Relaxed structures from a DFT study of these cases:
- a Si dangling bond (backed by three Si) with added Br near the interface of HfO2 on Si(001)
- a Si dangling bond (backed by three Si) near the interface of HfO2 on Si(001)

They can include metastable forms and reference structures, such as a clean host or a free molecule. Learned potentials proposed many of the starting structures, and made any amorphous part.

A periodic cell (BrH3Hf39O90Si104), relaxed in r2SCAN:
237
Lattice="10.8885 0 0 0 10.8885 0 -0.3885 -0.5417 31.6355" pbc="T T T"
O 1.336 9.345 0.145
O 1.202 4.144 0.273
Si 7.644 8.374 0.381
Si 0.166 10.475 0.394
Si 5.364 10.705 0.42
Si 2.412 3.064 0.544
Si 7.456 3.174 0.724
Si 5.837 4.968 0.721
Si 10.877 5.182 0.654
Si 2.399 8.216 0.673
Si 1.241 1.305 1.672
Si 9.334 9.472 1.685
Si 6.545 1.332 1.829
Si 9.312 4.017 1.921
Si 3.983 4.1 1.922
Si 6.704 6.788 1.892
Si 3.934 9.495 1.869
Si 1.151 6.745 1.96
Si 8.023 -0.022 3.098
Si 10.736 2.595 3.138
Si 2.56 0.01 3.166
Si 5.29 8.121 3.218
Si 10.638 8.149 3.191
Si 5.229 2.653 3.272
Si 2.598 5.441 3.263
Si 8.062 5.465 3.287
Si 9.364 1.298 4.532
Si 1.202 4.011 4.517
Si 1.166 9.519 4.51
Si 6.676 9.513 4.513
Si 3.885 1.312 4.615
Si 6.639 4.059 4.563
Si 3.922 6.803 4.614
Si 9.394 6.8 4.642
Si 5.303 -0.044 5.904
Si 10.71 -0.04 5.913
Si 2.537 2.693 5.94
Si 8.017 2.686 5.894
Si 5.282 5.414 5.94
Si 10.77 5.395 5.912
Si 2.528 8.167 5.91
Si 7.998 8.166 5.93
Si 1.174 1.33 7.276
Si 6.652 1.328 7.273
Si 3.914 4.053 7.298
Si 9.381 4.05 7.252
Si 1.212 6.767 7.289
Si 6.645 6.796 7.276
Si 3.921 9.502 7.259
Si 9.362 9.5 7.301
Si 2.567 -0.018 8.605
Si 5.29 2.686 8.641
Si 10.723 2.703 8.633
Si 8.027 5.428 8.597
Si 5.264 8.137 8.627
Si 10.722 8.123 8.643
Si 8.001 -0.028 8.658
Si 2.568 5.418 8.669
Si 3.903 1.329 9.997
Si 9.372 1.351 9.996
Si 1.198 4.041 10.019
Si 6.672 4.083 9.956
Si 3.942 6.778 10.019
Si 9.366 6.755 10.009
Si 1.23 9.495 9.958
Si 6.607 9.496 10.002
Si -0.11 -0.014 11.299
Si 8.023 2.747 11.329
Si 7.948 8.092 11.336
Si 2.579 8.16 11.349
Si 5.242 -0.027 11.371
Si 2.562 2.681 11.389
Si 5.311 5.396 11.351
Si 10.743 5.409 11.383
Si 9.359 9.508 12.543
Si 6.581 1.444 12.63
Si 3.957 4.045 12.724
Si 1.254 6.782 12.703
Si 1.219 1.296 12.763
Si 9.389 4.05 12.759
Si 6.616 6.733 12.774
Si 3.893 9.5 12.778
Si 8.015 0.062 13.781
Si 10.69 8.164 13.911
Si -0.102 2.69 14.117
Si 2.668 5.444 14.088
Si 8 5.367 14.135
Si 5.229 8.104 14.127
Si 2.564 -0.028 14.206
Si 5.264 2.697 14.159
Si 6.719 9.602 15.113
Si 9.281 1.307 15.29
Si 9.451 6.766 15.324
Si 1.356 4.032 15.435
Si 1.118 9.409 15.405
Si 3.959 1.301 15.629
Si 6.652 4.035 15.573
Si 3.968 6.747 15.665
Si 8.124 8.33 16.403
Si 1.868 7.49 16.527
Si 0.239 5.71 16.574
Si 10.336 10.577 16.569
Si 5.619 -0.005 16.721
Si 7.738 2.309 16.766
Si 2.952 3.037 16.921
Si 5.251 5.245 17.075
O 9.179 9.46 17.192
O 6.69 1.127 17.304
O 6.99 7.632 17.29
O 4.138 4.07 17.48
O 5.14 9.877 17.936
O 10.553 0.401 18.036
H 8.429 2.849 17.961
O -0.189 5.223 18.051
O 2.369 2.708 18.406
O 2.241 -0.012 18.53
O 5.799 5.762 18.531
Br 1.202 7.938 18.672
Hf 5.996 8.004 19.011
Hf 9.251 10.188 19.32
Hf 1.104 1.404 19.358
O 7.749 8.934 19.408
O 3.97 7.905 19.542
Hf 3.688 10.059 19.54
O 10.558 2.805 19.743
O 8.141 0.845 19.906
Hf 10.107 4.813 19.91
O 8.57 6.126 19.885
O 4.356 1.116 19.974
O 5.98 3.044 20.031
Hf 3.923 3.224 20.175
Hf 6.829 4.947 20.449
O 2.481 4.651 20.507
O 10.034 8.745 20.494
O 5.504 9.785 20.59
O -0.205 0.305 20.691
O 8.519 3.753 20.675
Hf 6.251 0.907 20.769
O 6.47 7.132 20.763
O 2.091 2.059 21.023
O 4.811 5.104 21.053
Hf 3.32 6.666 21.109
Hf 8.303 7.815 21.223
Hf 9.273 1.994 21.342
O 2.61 10.229 21.287
O 0.297 5.25 21.531
O 1.485 7.637 21.679
Hf 0.692 9.516 21.69
O 7.624 9.861 21.908
O 7.358 1.908 22.197
O 4.03 2.909 22.227
Hf 1.67 3.834 22.268
O 4.323 7.809 22.307
O 6.893 4.943 22.501
O 9.122 6.364 22.469
O 5.206 0.481 22.609
Hf 3.154 0.87 22.632
O -0.2 2.809 22.556
Hf 5.695 9.141 22.743
O 3.047 5.481 22.941
Hf 0.145 6.702 23.044
O 10.213 8.722 23.074
Hf 4.995 4.545 23.209
O 1.101 -0.248 23.335
O 9.324 0.696 23.338
O 7.387 7.953 23.277
O 2.061 2.229 23.65
Hf 8.584 9.766 23.764
Hf 7.819 5.989 24.046
Hf 0.227 1.493 24.109
Hf 6.733 1.522 24.087
O 0.876 5.019 24.072
O 3.34 -0.325 24.383
O 5.974 3.278 24.411
O 1.639 7.716 24.387
O 6.642 10.379 24.423
O 5.707 5.997 24.52
O 4.993 8.574 24.762
O 9.94 6.619 24.884
Hf 2.632 6.002 24.968
O 3.646 4.23 25.089
O 8.551 4.403 25.226
Hf 1.663 9.577 25.261
O 5.076 1.345 25.563
O 0.277 2.865 25.558
O 7.981 1.517 25.723
O 8.821 9.608 25.745
O 0.758 0.413 25.82
Hf 10.524 4.798 25.801
O 7.652 7.025 25.866
Hf 4.781 10.272 25.861
Hf 5.677 7.256 26.113
Hf 4.373 3 26.41
O 3.667 6.835 26.514
O 1.419 5.657 26.565
Hf 9.411 7.763 26.593
O 0.333 8.723 26.731
Hf 7.799 3.278 26.847
O 3.059 9.513 26.768
O 5.942 4.182 26.903
O 6.224 9.204 27.057
Hf 8.003 -0.15 27.334
Hf 0.487 1.821 27.38
O 2.514 2.696 27.363
O 9.777 3.371 27.367
O 9.898 5.986 27.539
O 4.501 0.332 27.936
O 9.821 0.492 27.865
O 7.089 1.685 27.997
Hf 2.34 6.661 28.14
O 6.125 6.73 28.13
O 8.898 8.89 28.24
O 1.44 0.222 28.568
O 3.683 5.282 28.695
Hf -0.065 9.721 28.694
O 4.744 2.952 28.786
O 7.831 4.309 28.751
Hf 3.133 9.936 28.799
Hf 5.866 4.884 28.889
Hf 10.089 4.614 29.039
O 1.648 8.465 28.99
O 0.533 2.971 29.111
O 6.941 -0.446 29.207
Hf 2.511 3.619 29.174
O 1.205 5.362 29.203
O 4.377 8.441 29.244
Hf 6.363 8.476 29.19
Hf 5.635 1.165 29.279
O 7.495 7.349 30.492
O 10.209 10.246 30.518
O 4.429 -0.038 30.642
O 2.788 2.415 30.748
O 5.369 4.872 30.805
H 7.278 2.298 30.88
O 9.77 5.117 30.928
H 2.664 6.995 31.155
O 6.09 9.009 31.575

A periodic cell (BrH3Hf39O90Si104), relaxed in r2SCAN:
237
Lattice="10.8885 0 0 0 10.8885 0 -0.3885 -0.5417 31.6355" pbc="T T T"
O 1.319 9.316 0.153
O 1.196 4.124 0.27
Si 7.639 8.36 0.367
Si 0.164 10.459 0.4
Si 5.363 10.697 0.418
Si 2.414 3.051 0.525
Si 7.448 3.157 0.719
Si 5.83 4.953 0.714
Si 10.877 5.168 0.651
Si 2.393 8.193 0.67
Si 1.246 1.287 1.665
Si 9.328 9.449 1.68
Si 6.544 1.313 1.829
Si 9.308 3.995 1.909
Si 3.981 4.076 1.916
Si 6.701 6.77 1.883
Si 3.932 9.473 1.859
Si 1.152 6.72 1.962
Si 8.016 -0.051 3.094
Si 10.73 2.569 3.127
Si 2.556 -0.017 3.16
Si 5.282 8.093 3.21
Si 10.63 8.121 3.185
Si 5.222 2.627 3.268
Si 2.592 5.409 3.261
Si 8.054 5.439 3.278
Si 9.361 1.267 4.523
Si 1.194 3.977 4.51
Si 1.16 9.488 4.502
Si 6.668 9.481 4.508
Si 3.88 1.28 4.609
Si 6.632 4.03 4.557
Si 3.917 6.77 4.608
Si 9.387 6.769 4.635
Si 5.293 -0.081 5.898
Si 10.701 -0.076 5.907
Si 8.008 2.649 5.886
Si 2.527 2.655 5.932
Si 5.272 5.378 5.936
Si 10.759 5.357 5.902
Si 2.518 8.129 5.902
Si 7.988 8.129 5.923
Si 9.372 4.011 7.244
Si 1.167 1.29 7.27
Si 6.643 1.288 7.265
Si 3.902 4.011 7.292
Si 1.201 6.725 7.28
Si 6.636 6.756 7.27
Si 3.912 9.461 7.25
Si 9.353 9.46 7.294
Si 2.553 -0.068 8.598
Si 5.276 2.639 8.633
Si 10.712 2.659 8.623
Si 8.016 5.383 8.589
Si 5.252 8.093 8.619
Si 10.708 8.075 8.635
Si 7.987 -0.072 8.651
Si 2.55 5.371 8.661
Si 6.66 4.034 9.945
Si 3.892 1.272 9.987
Si 9.363 1.304 9.983
Si 1.18 3.993 10.017
Si 3.926 6.73 10.004
Si 9.35 6.707 10.004
Si 1.215 9.442 9.952
Si 6.597 9.446 9.997
Si -0.134 -0.073 11.287
Si 8.014 2.697 11.315
Si 5.293 5.347 11.332
Si 7.931 8.038 11.337
Si 2.564 8.103 11.342
Si 5.229 -0.084 11.367
Si 2.542 2.616 11.374
Si 10.718 5.359 11.384
Si 9.341 9.454 12.548
Si 6.585 1.382 12.613
Si 1.197 1.226 12.746
Si 3.943 3.982 12.69
Si 1.238 6.727 12.699
Si 9.358 4.001 12.762
Si 6.587 6.679 12.768
Si 3.883 9.431 12.775
Si 7.988 -0.006 13.797
Si 10.675 8.111 13.915
Si -0.13 2.617 14.091
Si 5.271 2.65 14.115
Si 7.952 5.315 14.142
Si 2.65 5.361 14.057
Si 5.208 8.035 14.143
Si 2.543 -0.104 14.188
Si 6.692 9.54 15.148
Si 9.263 1.25 15.291
Si 9.411 6.722 15.311
Si 1.336 3.945 15.391
Si 1.11 9.336 15.431
Si 3.977 1.245 15.546
Si 6.601 3.976 15.59
Si 3.924 6.646 15.649
Si 8.136 8.305 16.435
Si 0.172 5.595 16.51
Si 1.819 7.352 16.5
Si 10.344 10.545 16.582
Si 5.579 -0.044 16.74
Si 7.716 2.259 16.764
Si 2.924 2.909 16.853
Si 5.158 5.15 17.107
O 9.191 9.441 17.214
O 6.664 1.08 17.304
O 7.009 7.611 17.336
O 4.029 3.972 17.546
O 10.605 0.391 18.036
H 8.41 2.804 17.954
O 10.593 5.059 17.958
O 5.032 9.89 17.973
O 2.307 2.302 18.229
O 5.733 5.73 18.526
Br 1.266 7.575 18.682
Hf 5.999 8.026 19.021
Hf 9.229 10.268 19.345
O 7.719 9.022 19.412
Hf 1.007 1.434 19.475
O 3.989 7.952 19.598
O 1.715 10.389 19.62
Hf 3.72 10.055 19.742
O 10.591 2.868 19.84
O 8.094 0.945 19.891
O 4.359 1.119 19.915
Hf 10.115 4.895 19.89
O 8.611 6.213 19.852
O 5.997 3.063 20.045
Hf 3.961 3.219 20.234
Hf 6.843 5 20.446
O 10.091 8.816 20.408
O 2.493 4.606 20.473
O 8.528 3.835 20.628
O 6.522 7.151 20.732
O 5.52 9.803 20.658
O 10.491 0.428 20.809
Hf 6.266 0.963 20.793
O 2.114 2.037 21.069
O 4.824 5.107 21.063
Hf 3.353 6.675 21.14
Hf 8.363 7.894 21.199
Hf 9.234 2.069 21.392
O 0.336 5.354 21.498
Hf 0.885 9.657 21.533
O 1.551 7.726 21.658
O 3.003 10.123 21.679
O 7.649 9.952 21.909
O 7.336 2.008 22.197
O 4.091 2.921 22.25
Hf 1.641 3.885 22.263
O 4.448 7.713 22.333
O 9.145 6.429 22.444
O 6.919 4.995 22.497
O -0.232 2.902 22.586
O 5.266 0.542 22.672
Hf 3.215 0.938 22.775
Hf 5.701 9.184 22.778
O 3.04 5.482 22.93
O 10.24 8.819 22.95
Hf 0.17 6.827 23.009
Hf 5.032 4.582 23.23
O 1.118 -0.147 23.27
O 7.411 8.019 23.256
O 9.244 0.827 23.424
O 2.047 2.349 23.675
Hf 8.64 9.816 23.741
Hf 7.847 6.06 24.033
Hf 6.804 1.546 24.105
Hf 0.228 1.555 24.106
O 0.866 5.104 24.054
O 6.015 3.307 24.409
O 1.662 7.785 24.38
O 3.313 -0.171 24.528
O 5.739 6.049 24.519
O 6.68 10.412 24.458
O 4.964 8.651 24.766
O 9.948 6.707 24.859
Hf 2.63 6.041 24.954
O 3.685 4.292 25.095
O 8.56 4.469 25.228
Hf 1.674 9.629 25.292
O 5.152 1.4 25.616
O 0.282 2.923 25.564
O 8.864 9.666 25.733
O 0.727 0.453 25.805
O 8.011 1.561 25.784
Hf 10.53 4.86 25.78
O 7.661 7.096 25.852
Hf 4.802 10.336 25.913
Hf 5.681 7.311 26.103
Hf 4.393 3.05 26.424
O 3.677 6.873 26.497
O 1.428 5.706 26.555
Hf 9.418 7.82 26.584
O 0.357 8.764 26.746
O 3.068 9.531 26.8
Hf 7.813 3.331 26.858
O 5.957 4.233 26.909
O 6.239 9.242 27.066
Hf 8.024 -0.091 27.333
Hf 0.492 1.871 27.377
O 2.522 2.739 27.356
O 9.789 3.426 27.37
O 9.908 6.039 27.524
O 9.833 0.542 27.887
O 4.508 0.363 27.955
O 7.109 1.742 28.039
Hf 2.359 6.712 28.131
O 6.13 6.771 28.111
O 8.908 8.94 28.235
O 1.45 0.262 28.562
O 3.695 5.325 28.684
Hf -0.054 9.761 28.697
O 4.749 2.99 28.772
O 7.843 4.366 28.756
Hf 3.138 9.97 28.825
Hf 5.878 4.932 28.889
Hf 10.108 4.668 29.029
O 1.655 8.504 29.012
O 0.548 3.019 29.106
O 6.943 -0.409 29.21
Hf 2.525 3.659 29.167
O 1.22 5.41 29.192
O 4.383 8.461 29.237
Hf 6.369 8.511 29.183
Hf 5.649 1.206 29.294
O 7.485 7.344 30.474
O 10.219 10.256 30.528
O 4.429 -0.028 30.649
O 2.793 2.429 30.729
O 5.355 4.868 30.802
H 7.271 2.281 30.874
O 9.781 5.128 30.929
H 2.654 6.975 31.148
O 6.092 9.007 31.567

A periodic cell (BrH3Hf39O90Si104), relaxed in HSE06:
237
Lattice="10.8885 0 0 0 10.8885 0 -0.3885 -0.5417 31.6355" pbc="T T T"
O 1.316 9.321 0.184
O 1.18 4.114 0.306
Si 7.63 8.372 0.39
Si 0.162 10.463 0.412
Si 5.363 10.704 0.439
Si 2.404 3.053 0.549
Si 5.827 4.952 0.736
Si 10.869 5.167 0.666
Si 2.385 8.199 0.703
Si 7.438 3.161 0.762
Si 1.237 1.29 1.685
Si 9.323 9.457 1.695
Si 6.534 1.315 1.861
Si 9.301 4.004 1.933
Si 3.973 4.079 1.934
Si 6.691 6.777 1.898
Si 3.926 9.483 1.88
Si 1.139 6.72 1.981
Si 8.01 -0.049 3.113
Si 10.721 2.572 3.142
Si 2.545 -0.012 3.177
Si 5.272 8.098 3.226
Si 10.617 8.124 3.198
Si 5.209 2.63 3.287
Si 2.583 5.411 3.275
Si 8.042 5.446 3.293
Si 9.351 1.271 4.537
Si 1.185 3.98 4.521
Si 1.149 9.49 4.512
Si 6.66 9.483 4.52
Si 3.867 1.284 4.625
Si 6.621 4.034 4.566
Si 3.906 6.774 4.62
Si 9.375 6.774 4.648
Si 5.282 -0.08 5.905
Si 10.691 -0.075 5.914
Si 2.514 2.658 5.943
Si 7.995 2.652 5.892
Si 5.26 5.38 5.943
Si 10.747 5.359 5.909
Si 2.505 8.131 5.908
Si 7.976 8.132 5.934
Si 9.359 4.012 7.246
Si 1.154 1.29 7.275
Si 6.631 1.29 7.268
Si 3.89 4.014 7.297
Si 1.189 6.727 7.284
Si 6.623 6.757 7.275
Si 3.899 9.462 7.253
Si 9.341 9.463 7.299
Si 2.54 -0.068 8.597
Si 5.263 2.639 8.633
Si 10.697 2.659 8.622
Si 8.002 5.383 8.588
Si 5.237 8.093 8.618
Si 10.695 8.075 8.635
Si 7.974 -0.07 8.651
Si 2.537 5.372 8.661
Si 6.647 4.034 9.941
Si 1.202 9.442 9.948
Si 3.878 1.272 9.982
Si 9.349 1.305 9.98
Si 1.165 3.993 10.01
Si 3.913 6.731 10.002
Si 9.337 6.706 9.999
Si 6.582 9.447 9.991
Si 10.739 -0.074 11.28
Si 8 2.698 11.308
Si 5.279 5.346 11.325
Si 7.914 8.036 11.324
Si 2.548 8.102 11.334
Si 5.214 -0.086 11.358
Si 2.526 2.615 11.361
Si 10.704 5.357 11.376
Si 9.322 9.45 12.533
Si 6.571 1.38 12.599
Si 1.182 1.228 12.732
Si 3.925 3.979 12.675
Si 1.222 6.724 12.688
Si 9.343 4 12.753
Si 6.575 6.678 12.755
Si 3.868 9.429 12.762
Si 7.971 -0.011 13.781
Si 10.654 8.105 13.895
Si 2.632 5.356 14.04
Si -0.146 2.617 14.077
Si 5.254 2.647 14.094
Si 7.938 5.315 14.129
Si 5.194 8.031 14.124
Si 2.527 -0.104 14.167
Si 6.672 9.537 15.132
Si 9.249 1.244 15.27
Si 9.396 6.721 15.3
Si 1.316 3.949 15.377
Si 1.088 9.338 15.395
Si 3.961 1.243 15.52
Si 6.58 3.975 15.565
Si 3.912 6.638 15.62
Si 8.12 8.308 16.418
Si 0.166 5.606 16.502
Si 1.811 7.358 16.453
Si 10.328 10.539 16.567
Si 5.559 -0.046 16.721
Si 7.695 2.255 16.726
Si 2.907 2.906 16.826
Si 5.14 5.144 17.088
O 9.174 9.442 17.196
O 6.645 1.081 17.266
O 6.997 7.624 17.326
O 4.011 3.968 17.51
H 8.388 2.796 17.917
O 10.601 0.374 18.022
O 10.608 5.094 17.963
O 5.018 9.9 17.964
O 2.284 2.283 18.187
O 5.718 5.72 18.503
Br 1.289 7.621 18.625
Hf 5.999 8.02 19.017
Hf 9.229 10.257 19.335
O 7.724 9.004 19.415
Hf 1.008 1.43 19.46
O 3.993 7.951 19.602
O 1.718 10.395 19.62
Hf 3.722 10.053 19.744
O 10.588 2.86 19.83
O 8.092 0.927 19.896
O 4.357 1.117 19.934
Hf 10.115 4.882 19.887
O 8.609 6.194 19.863
O 5.994 3.053 20.065
Hf 3.966 3.218 20.258
O 10.089 8.811 20.404
O 2.503 4.612 20.485
Hf 6.845 4.988 20.459
O 8.529 3.821 20.625
O 6.524 7.134 20.719
O 5.522 9.801 20.654
O 10.493 0.422 20.791
Hf 6.264 0.954 20.802
O 2.118 2.048 21.052
O 4.83 5.099 21.074
Hf 3.358 6.672 21.145
Hf 8.361 7.883 21.194
Hf 9.235 2.057 21.385
O 0.332 5.341 21.497
Hf 0.88 9.65 21.525
O 1.548 7.717 21.646
O 2.995 10.118 21.673
O 7.645 9.932 21.915
O 7.344 1.985 22.209
O 4.084 2.919 22.263
Hf 1.639 3.88 22.265
O 4.452 7.71 22.335
O 9.148 6.426 22.449
O 6.921 4.983 22.507
O -0.229 2.887 22.578
O 5.262 0.532 22.674
Hf 3.208 0.926 22.772
Hf 5.705 9.176 22.783
O 3.044 5.484 22.934
O 10.244 8.811 22.944
Hf 0.169 6.822 23.007
Hf 5.03 4.581 23.239
O 1.125 -0.152 23.264
O 7.414 8.007 23.255
O 9.259 0.806 23.422
O 2.043 2.338 23.665
Hf 8.639 9.804 23.738
Hf 7.853 6.053 24.039
Hf 0.228 1.546 24.101
Hf 6.789 1.536 24.115
O 0.87 5.102 24.055
O 5.987 3.29 24.422
O 1.657 7.779 24.378
O 6.685 10.403 24.45
O 3.319 -0.187 24.524
O 5.754 6.038 24.529
O 4.978 8.638 24.775
O 9.948 6.692 24.86
Hf 2.625 6.04 24.954
O 3.687 4.298 25.095
O 8.564 4.46 25.241
Hf 1.676 9.626 25.288
O 5.15 1.381 25.629
O 0.281 2.912 25.563
O 8.862 9.65 25.732
O 0.737 0.45 25.798
O 8.001 1.551 25.787
Hf 10.533 4.85 25.784
O 7.668 7.087 25.857
Hf 4.802 10.319 25.917
Hf 5.691 7.298 26.114
Hf 4.402 3.049 26.411
O 3.678 6.865 26.498
O 1.432 5.702 26.556
Hf 9.428 7.811 26.583
O 0.357 8.767 26.742
O 3.07 9.529 26.797
Hf 7.826 3.318 26.875
O 5.966 4.209 26.925
O 6.238 9.222 27.071
Hf 8.038 -0.105 27.338
Hf 0.506 1.862 27.374
O 2.538 2.729 27.357
O 9.803 3.423 27.374
O 9.92 6.03 27.526
O 9.848 0.532 27.884
O 4.523 0.336 27.965
O 7.132 1.724 28.054
Hf 2.369 6.692 28.132
O 6.131 6.755 28.125
O 8.926 8.936 28.231
O 1.458 0.249 28.562
O 3.705 5.305 28.687
Hf -0.046 9.754 28.7
O 4.758 2.968 28.785
O 7.85 4.352 28.759
Hf 3.142 9.957 28.819
Hf 5.88 4.909 28.903
Hf 10.124 4.659 29.033
O 1.662 8.488 29.001
O 0.562 3.01 29.098
O 6.953 -0.429 29.207
Hf 2.537 3.641 29.173
O 1.236 5.391 29.195
O 4.383 8.456 29.249
Hf 6.364 8.5 29.19
Hf 5.664 1.185 29.296
O 7.475 7.358 30.5
O 10.235 10.249 30.535
O 4.448 -0.024 30.665
O 2.779 2.437 30.755
O 5.368 4.841 30.818
H 7.264 2.28 30.92
O 9.794 5.114 30.932
H 2.648 6.981 31.185
O 6.089 9.015 31.599

A periodic cell (BrH3Hf39O90Si104), relaxed in HSE06:
237
Lattice="10.8885 0 0 0 10.8885 0 -0.3885 -0.5417 31.6355" pbc="T T T"
O 1.342 9.356 0.176
O 1.193 4.14 0.31
Si 7.643 8.39 0.404
Si 0.17 10.482 0.404
Si 5.375 10.72 0.445
Si 2.408 3.07 0.567
Si 5.841 4.972 0.742
Si 10.875 5.187 0.668
Si 2.4 8.228 0.707
Si 7.456 3.184 0.768
Si 1.238 1.313 1.691
Si 9.336 9.484 1.702
Si 6.546 1.34 1.864
Si 9.312 4.032 1.946
Si 3.983 4.107 1.939
Si 6.701 6.8 1.907
Si 3.937 9.511 1.89
Si 1.146 6.751 1.977
Si 8.027 -0.015 3.118
Si 2.557 0.021 3.183
Si 10.734 2.604 3.154
Si 5.288 8.13 3.234
Si 10.633 8.156 3.205
Si 5.224 2.662 3.292
Si 2.596 5.448 3.276
Si 8.057 5.479 3.303
Si 9.364 1.307 4.547
Si 1.201 4.018 4.528
Si 1.163 9.526 4.519
Si 6.676 9.52 4.526
Si 3.88 1.321 4.632
Si 6.635 4.069 4.574
Si 3.919 6.812 4.626
Si 9.389 6.811 4.657
Si 5.3 -0.038 5.912
Si 10.708 -0.034 5.922
Si 8.012 2.694 5.902
Si 5.277 5.422 5.948
Si 10.766 5.402 5.918
Si 2.523 8.174 5.917
Si 7.994 8.174 5.942
Si 2.532 2.702 5.952
Si 1.169 1.336 7.283
Si 6.648 1.335 7.277
Si 3.91 4.061 7.304
Si 9.376 4.057 7.256
Si 1.208 6.774 7.294
Si 6.64 6.802 7.282
Si 3.917 9.508 7.262
Si 9.358 9.508 7.308
Si 2.562 -0.013 8.605
Si 5.285 2.692 8.642
Si 10.716 2.708 8.634
Si 8.022 5.433 8.597
Si 5.257 8.142 8.628
Si 10.717 8.128 8.644
Si 7.995 -0.02 8.659
Si 2.563 5.425 8.67
Si 3.897 1.333 9.994
Si 9.366 1.356 9.995
Si 1.191 4.046 10.015
Si 6.667 4.088 9.953
Si 3.936 6.784 10.018
Si 9.36 6.759 10.006
Si 1.224 9.5 9.956
Si 6.601 9.502 9.998
Si -0.118 -0.01 11.293
Si 8.017 2.753 11.323
Si 5.304 5.399 11.344
Si 7.939 8.095 11.326
Si 2.571 8.164 11.344
Si 5.235 -0.023 11.364
Si 2.554 2.684 11.38
Si 10.736 5.413 11.377
Si 9.35 9.509 12.53
Si 6.574 1.448 12.619
Si 3.947 4.047 12.711
Si 1.247 6.784 12.695
Si 1.212 1.3 12.752
Si 9.383 4.054 12.75
Si 6.609 6.738 12.762
Si 3.885 9.505 12.768
Si 8.005 0.061 13.764
Si 10.68 8.165 13.896
Si -0.109 2.693 14.104
Si 5.255 2.701 14.141
Si 2.659 5.443 14.075
Si 7.993 5.373 14.119
Si 5.221 8.107 14.111
Si 2.556 -0.024 14.191
Si 6.709 9.605 15.099
Si 9.274 1.304 15.268
Si 9.442 6.772 15.311
Si 1.345 4.036 15.422
Si 1.106 9.411 15.384
Si 6.641 4.042 15.548
Si 3.952 1.306 15.608
Si 3.96 6.746 15.64
Si 8.116 8.338 16.388
Si 1.859 7.487 16.493
Si 0.228 5.713 16.562
Si 10.327 10.577 16.554
Si 5.608 0 16.704
Si 7.727 2.312 16.728
Si 2.948 3.041 16.901
Si 5.245 5.25 17.055
O 9.171 9.465 17.177
O 6.679 1.136 17.267
O 6.985 7.651 17.28
O 4.131 4.077 17.44
H 8.418 2.848 17.924
O 5.136 9.894 17.929
O 10.553 0.397 18.019
O -0.196 5.233 18.04
O 2.378 2.702 18.387
O 2.237 -0.019 18.547
O 5.792 5.763 18.509
Br 1.226 7.931 18.637
Hf 6.001 8.003 19.008
Hf 1.107 1.408 19.346
Hf 9.254 10.187 19.308
O 7.757 8.927 19.409
O 3.977 7.912 19.541
Hf 3.697 10.061 19.543
O 10.558 2.803 19.741
O 8.142 0.836 19.913
Hf 10.107 4.808 19.901
O 8.572 6.117 19.889
O 4.355 1.115 19.999
O 5.976 3.04 20.047
Hf 3.925 3.221 20.187
O 2.488 4.651 20.512
Hf 6.831 4.944 20.458
O 10.041 8.747 20.476
O 5.51 9.786 20.589
O -0.202 0.303 20.673
O 8.521 3.747 20.667
Hf 6.254 0.905 20.779
O 6.48 7.122 20.751
O 2.095 2.063 21.012
O 4.813 5.102 21.054
Hf 3.324 6.665 21.108
Hf 8.31 7.812 21.216
Hf 9.276 1.991 21.335
O 2.608 10.227 21.287
O 0.296 5.242 21.525
O 1.481 7.634 21.668
Hf 0.691 9.513 21.68
O 7.622 9.848 21.912
O 7.367 1.895 22.207
O 4.02 2.915 22.232
Hf 1.669 3.83 22.266
O 4.327 7.807 22.301
O 6.891 4.934 22.507
O 9.121 6.36 22.468
O 5.207 0.479 22.613
Hf 3.154 0.865 22.624
O -0.197 2.799 22.552
Hf 5.699 9.133 22.746
O 3.049 5.487 22.938
Hf 0.142 6.698 23.037
O 10.206 8.712 23.051
Hf 4.99 4.548 23.212
O 1.103 -0.261 23.334
O 9.34 0.681 23.333
O 7.39 7.946 23.273
O 2.058 2.218 23.637
Hf 8.583 9.759 23.759
Hf 7.822 5.985 24.049
Hf 0.23 1.484 24.103
Hf 6.72 1.517 24.094
O 0.878 5.019 24.068
O 3.345 -0.331 24.381
O 5.942 3.265 24.417
O 1.63 7.714 24.382
O 6.646 10.374 24.416
O 5.72 5.989 24.526
O 5.004 8.564 24.765
O 9.938 6.607 24.879
Hf 2.625 6.004 24.962
O 3.644 4.24 25.08
O 8.552 4.396 25.235
Hf 1.668 9.577 25.254
O 5.079 1.332 25.577
O 0.274 2.855 25.555
O 7.97 1.512 25.725
O 8.822 9.596 25.741
O 0.769 0.411 25.813
Hf 10.525 4.788 25.799
O 7.658 7.02 25.866
Hf 4.785 10.259 25.86
Hf 5.686 7.247 26.12
Hf 4.38 3.005 26.389
O 3.667 6.828 26.51
O 1.421 5.654 26.56
Hf 9.421 7.756 26.587
O 0.334 8.725 26.726
O 3.065 9.509 26.762
Hf 7.81 3.268 26.862
O 5.949 4.161 26.915
O 6.224 9.187 27.058
Hf 8.018 -0.161 27.336
Hf 0.502 1.814 27.375
O 2.529 2.69 27.36
O 9.791 3.37 27.369
O 9.909 5.978 27.537
O 4.516 0.308 27.943
O 9.836 0.483 27.861
O 7.116 1.671 28.012
Hf 2.345 6.641 28.134
O 6.122 6.717 28.14
O 8.915 8.887 28.233
O 1.449 0.21 28.565
O 3.691 5.265 28.693
Hf -0.056 9.715 28.693
O 4.753 2.934 28.8
O 7.837 4.3 28.751
Hf 3.138 9.923 28.785
Hf 5.866 4.865 28.901
Hf 10.104 4.607 29.04
O 1.658 8.449 28.975
O 0.547 2.964 29.102
O 6.953 -0.462 29.199
Hf 2.523 3.603 29.178
O 1.219 5.344 29.201
Hf 6.365 8.468 29.193
Hf 5.65 1.147 29.278
O 4.387 8.449 29.262
O 7.489 7.367 30.517
O 10.229 10.238 30.524
O 4.462 -0.019 30.666
O 2.775 2.426 30.771
O 5.384 4.851 30.82
H 7.287 2.304 30.928
O 9.786 5.105 30.93
H 2.665 7.008 31.189
O 6.097 9.025 31.611
